Computed values

Within DFT-r2SCAN, the 189Os Mössbauer spectrum of A15 Nb3Os is found to have an Os isomer shift relative to a ¹⁸⁹Ir source of -1.44 mm/s and an e²qQ for Os of 0.00 mm/s. The 189Os Mössbauer spectrum of LaOsN3 (P21/c, monoclinic) was studied in DFT-r2SCAN, where its Os isomer shift relative to a ¹⁸⁹Ir source equals -2.55 mm/s. The 189Os Mössbauer spectrum of Ba3Y2OsO9 (P-3m1, trigonal) was studied in DFT-r2SCAN, where its Os isomer shift relative to a ¹⁸⁹Ir source equals -1.01 mm/s. The 189Os Mössbauer spectrum of C15 UOs2 was studied in DFT-r2SCAN, where its Os isomer shift relative to a ¹⁸⁹Ir source equals -1.46 mm/s.